DFT results

When Cu2Ga3 (P-3m1) (on the lattice of Cu2Al3) is calculated with r2SCAN+SOC, the density of states within about 0.2 eV of the Fermi level is 0.336 states/eV per atom.
When MgIr3 (Imm2) (-1.5% biaxial strain in the (001) plane) is calculated with HSEsol, the density of states within about 0.2 eV of the Fermi level is 0.330 states/eV per atom, the mean Fermi velocity is 7.552 10⁵ m/s, the energy relative to the unstrained cell is 11.93 meV/atom and the mean in-plane stress, positive in tension is -9.389 GPa.
When hexagonal BaRh3B2 (P6/mmm, no. 191) (-2% biaxial strain in the (0001) plane) is calculated with mBEEF, the density of states within about 0.2 eV of the Fermi level is 0.323 states/eV per atom, the energy relative to the unstrained cell is 15.88 meV/atom and the mean in-plane stress, positive in tension is -8.699 GPa.
When tetragonal Hf3Si2 (P4/mbm, no. 127) (-3% biaxial strain in the (110) plane, other dimensions held) is calculated with OFR2, the density of states within about 0.2 eV of the Fermi level is 0.662 states/eV per atom, the energy relative to the unstrained cell is 39.02 meV/atom and the mean in-plane stress, positive in tension is -12.21 GPa.
When cubic Ir3Co (Pm-3m, no. 221) (on the lattice of Ir3Rh) is calculated with HSE12s, the density of states within about 0.2 eV of the Fermi level is 0.618 states/eV per atom, the spin polarisation near the Fermi level is -19.26 % and the largest spin moment on one atom is 2.558 μB.
We ran LDA on L12 ZrRh3 (Pm-3m) and found that its density of states within about 0.2 eV of the Fermi level is 0.865 states/eV per atom and its mean Fermi velocity is 4.479 10⁵ m/s.
When tetragonal LaScPt2Zn (I-4m2, no. 119) (+3% biaxial strain in the (001) plane) is calculated with rMS-RPBEl, the density of states within about 0.2 eV of the Fermi level is 0.731 states/eV per atom, the energy relative to the unstrained cell is 13.05 meV/atom and the mean in-plane stress, positive in tension is 3.249 GPa.
When Ta2W4Mo (R-3m) is calculated with HSE06, the density of states within about 0.2 eV of the Fermi level is 0.295 states/eV per atom, the shear modulus (Hill average) is 134.6 GPa, the Young's modulus (Hill average) is 349.5 GPa, the elastic constant C11 is 461.0 GPa, the elastic constant C12 is 193.5 GPa and the elastic constant C13 is 217.8 GPa.
We ran LDA on tetragonal W4Al3 (I4/mmm, no. 139) and found that its density of states within about 0.2 eV of the Fermi level is 0.488 states/eV per atom.
We ran HSE06 on CsCl-type RuAl (+1.5% biaxial strain in the (110) plane) and found that its density of states within about 0.2 eV of the Fermi level is 0.636 states/eV per atom, its mean Fermi velocity is 6.624 10⁵ m/s, its energy relative to the unstrained cell is 7.692 meV/atom and its mean in-plane stress, positive in tension is 6.012 GPa.
When tetragonal Ta2Au2In (I4/mmm, no. 139) (on the lattice of Ta2Rh2In) is calculated with PBEsol, the density of states within about 0.2 eV of the Fermi level is 0.945 states/eV per atom, the Drude plasma energy (mean over directions) is 4.992 eV, the Drude plasma energy (in the basal plane) is 5.458 eV, the Drude plasma energy (along c) is 3.895 eV, the resistivity times mean free path, ρλ (mean over directions) is 9.134 10⁻¹⁶ Ω m² and the resistivity times mean free path, ρλ (in the basal plane) is 7.635 10⁻¹⁶ Ω m².
We ran PBEsol on tetragonal Mo4CoP (I422, no. 97) and found that its density of states within about 0.2 eV of the Fermi level is 0.925 states/eV per atom, its shear modulus (Hill average) is 112.7 GPa, its Young's modulus (Hill average) is 299.1 GPa, its elastic constant C11 is 418.9 GPa, its elastic constant C12 is 218.9 GPa and its elastic constant C13 is 229.8 GPa.